{"compound": "WMoAuAl5", "space_group": "Pmm2", "method": "r2SCAN", "bulk modulus [GPa]": 165}
{"compound": "AlScPt2Ga2", "space_group": "P-3m1", "method": "r2SCAN-L", "mean atomic volume [Å^3/atom]": 16.2}
{"compound": "Sc4Co2Sn5", "space_group": "C2/m", "system": "in the Y4Co2Sn5 lattice", "method": "HSE12s", "DOS near E_F (about ±0.4 eV) [states/eV per atom]": 0.393}
{"compound": "MgZnZr2P4O16", "space_group": "C2/m", "method": "PBEsol", "mean atomic volume [Å^3/atom]": 12.0}